When the zinc-magnesium pair (ZnIn–MgIn) in bixbyite In2O3 (charge -1, spin 1/2, on the In site with 6 O at a mean 2.18 Å and the In site with 6 O at a mean 2.19 Å, about C1 symmetry, nucleus: Mg with 6 O at 2.10 to 2.18 Å, part of the defect, 2.18 Å from the atom with the most spin) is calculated with PBEsol on HSE06 geometries (remark: this charge is never the stable one; the isotropic part lacks core polarization), the isotropic HFCC of magnesium-25 is 1.96 MHz and the anisotropic ²⁵Mg hyperfine coupling constant b (A∥ = a + 2b) is -0.18 MHz.
When F on O's site next to Mg on Al's site in α-Al2O3 (R-3c) (charge +1, spin 1/2, about C1 symmetry, nucleus: Mg with 1 F at 1.93 Å and 5 O at 1.93 to 2.22 Å, part of the defect, 2.22 Å from the atom with the most spin) is calculated with r2SCAN on HSE06 geometries (remark: HSE06, which gave the structure, may spread the hole too far; the isotropic part lacks core polarization), the isotropic HFCC of magnesium-25 is 1.92 MHz and the anisotropic ²⁵Mg hyperfine coupling constant b (A∥ = a + 2b) is -0.43 MHz.
When the vacancy-lithium pair (VMg–LiMg) in MgO (charge -1, spin 1, about C2v symmetry, nucleus: Mg with 6 O at 2.02 to 2.20 Å, 2.2 Å from the atom with the most spin, mean of 2 alike) is calculated with PBEsol on HSE06 geometries (remark: the isotropic part lacks core polarization), the isotropic HFCC of magnesium-25 is 1.40 MHz and the anisotropic ²⁵Mg hyperfine coupling constant b (A∥ = a + 2b) is -0.32 MHz.
We ran PBEsol on HSE06 geometries on the magnesium-chlorine pair (MgZr–ClO) in monoclinic ZrO2 (charge -2, spin 1/2, on the O site with 3 Zr at a mean 2.09 Å, about C1 symmetry, nucleus: Mg with 5 O at 1.97 to 2.25 Å and 1 Cl at 2.35 Å, part of the defect, 4.63 Å from the atom with the most spin) (remark: the isotropic part lacks core polarization) and found that its isotropic HFCC of magnesium-25 is 0.00 MHz and its anisotropic ²⁵Mg hyperfine coupling constant b (A∥ = a + 2b) is -0.02 MHz.
We ran PBEsol on HSE06 geometries on the magnesium-gallium pair (MgSi–GaSi) in α-quartz SiO2 (P3_221) (charge 0, spin 1/2, about C1 symmetry, nucleus: Mg with 4 O at 1.83 to 2.27 Å, part of the defect, 2.13 Å from the atom with the most spin) (remark: the isotropic part lacks core polarization) and found that its isotropic HFCC of magnesium-25 is 2.01 MHz and its anisotropic ²⁵Mg hyperfine coupling constant b (A∥ = a + 2b) is -0.24 MHz.
When the magnesium-silver pair (MgZn–AgZn) in ZnO (charge +1, spin 1, about C1 symmetry, nucleus: Mg with 4 O at 1.93 to 1.96 Å, part of the defect, 3.35 Å from the atom with the most spin) is calculated with DD-PBE0 on HSE06 geometries (remark: the isotropic part lacks core polarization), the isotropic HFCC of magnesium-25 is 0.39 MHz and the anisotropic ²⁵Mg hyperfine coupling constant b (A∥ = a + 2b) is -0.09 MHz.
We ran DD-PBE0 on HSE06 geometries on the magnesium-germanium pair (MgAl–GeAl) in AlN (charge -1, spin 1/2, about C1 symmetry, nucleus: Mg with 4 N at 2.02 to 2.06 Å, part of the defect, 3.24 Å from the atom with the most spin) (remark: this charge is never the stable one; the isotropic part lacks core polarization) and found that its isotropic HFCC of magnesium-25 is 0.00 MHz and its anisotropic ²⁵Mg hyperfine coupling constant b (A∥ = a + 2b) is -0.06 MHz.
We ran PBEsol on HSE06 geometries on the silicon-magnesium pair (SiHf–MgHf) in ordered Hf0.5Zr0.5O2 (Pc) (polar orthorhombic phase, Hf and Zr in alternate (001) planes, charge -1, spin 1/2, about C1 symmetry, nucleus: Mg with 6 O at 2.02 to 2.42 Å, part of the defect, 5.24 Å from the atom with the most spin) (remark: this charge is never the stable one; the isotropic part lacks core polarization) and found that its isotropic HFCC of magnesium-25 is 0.12 MHz and its anisotropic ²⁵Mg hyperfine coupling constant b (A∥ = a + 2b) is -0.04 MHz.
When the magnesium-indium pair (MgGa–InGa) in β-Ga2O3 (charge 0, spin 1/2, on the Ga site with 6 O at a mean 2.00 Å and the Ga site with 6 O at a mean 2.00 Å, about C1 symmetry, nucleus: Mg with 6 O at 1.97 to 2.16 Å, part of the defect, 2.13 Å from the atom with the most spin) is calculated with DD-PBE0 on HSE06 geometries (remark: the isotropic part lacks core polarization), the isotropic HFCC of magnesium-25 is 1.95 MHz and the anisotropic ²⁵Mg hyperfine coupling constant b (A∥ = a + 2b) is -0.28 MHz.
When the nitrogen-magnesium pair (NO–MgHf) in ferroelectric orthorhombic HfO2 (charge +2, spin 1/2, on the O site with 3 Hf at a mean 2.10 Å, about C1 symmetry, nucleus: Mg with 6 O at 1.93 to 2.36 Å and 1 N at 2.29 Å, part of the defect, 2.29 Å from the atom with the most spin) is calculated with DD-PBE0 on HSE06 geometries (remark: the electron may be partly the host's own; the isotropic part lacks core polarization), the isotropic HFCC of magnesium-25 is 2.01 MHz and the anisotropic ²⁵Mg hyperfine coupling constant b (A∥ = a + 2b) is 0.18 MHz.
We ran PBEsol on HSE06 geometries on magnesium at the germanium position (MgGe) in α-quartz GeO2 (P3_121) (charge +1, spin 3/2, about C2 symmetry, nucleus: Mg with 4 O at 1.90 to 1.97 Å, part of the defect, 1.97 Å from the atom with the most spin) (remark: a lower, rearranged state exists; the ground state is unsure; the isotropic part lacks core polarization) and found that its isotropic HFCC of magnesium-25 is 3.71 MHz and its anisotropic ²⁵Mg hyperfine coupling constant b (A∥ = a + 2b) is -0.04 MHz.
We ran DD-PBE0 on HSE06 geometries on the nitrogen-magnesium pair (NC–MgC) in cubic diamond (C) (charge +1, spin 1, about C3v symmetry, nucleus: Mg with 1 N at 1.80 Å and 11 C at 1.87 to 2.55 Å, part of the defect, 1.87 Å from the atom with the most spin) (remark: the isotropic part lacks core polarization) and found that its isotropic HFCC of magnesium-25 is 12.5 MHz and its anisotropic ²⁵Mg hyperfine coupling constant b (A∥ = a + 2b) is 3.59 MHz.